Calculated properties

Q: What does r2SCAN+rVV10 give for Pt(111) + 3.7 O/nm² (adsorbed on the bare surface) (0.80 nm² cell) (remark: from a provisional projection; r2SCAN+rVV10's magnetism here may be an artefact)?
A: The mean ICOHP per O–Pt bond for O adsorbed in an fcc hollow and coordinated to 3 Pt is -3.21 eV and the mean O–Pt bond index ICOBI at the fcc adsorption site (added O coordinated by 3 Pt) is 0.43.